DFT results

In the lab, bulk In2S3 (β, tetragonal, spinel type, I41/amd) shows a smallest direct gap of 2.03 eV. According to hybrid DFT (HSE06), a sheet of In2S3 (R-3m) (3 layers) has a theoretical min. direct gap of 1.950 eV. At the DFT (r2SCAN) level, a (112̄0)-oriented SrZrO₂ surface (R3m) (film 5.4 angstroms in thickness) shows a surface energy of 0.53 J m-2.